Simulation summary

At the a collision-limit estimate on PBE0-D3(BJ) level, the gas-phase reaction Ta(NEt2)5 → Ta(NEt2)4 + NEt2 (remark: not checked against measurements) shows a maximum possible log10 k∞ at 200 °C, k∞ in s⁻¹ of -3.8, a maximum possible log10 k∞ at 300 °C, k∞ in s⁻¹ of 0.6 and a maximum possible log10 k∞ at 400 °C, k∞ in s⁻¹ of 3.7.